Calculated properties

the reaction HI* → H* + I* on Ru(0001) precovered with 6.9 CH3 per nm², 1.02 nm² cell by RPBE//rev-vdW-DF2 (remark: the saddle has no imaginary mode on a rigid slab; the saddle is mainly another motion than the bond's breaking) -> activation energy from the adsorbed reactant 0.73 eV, Ea,rev (from separately adsorbed products) 2.22 eV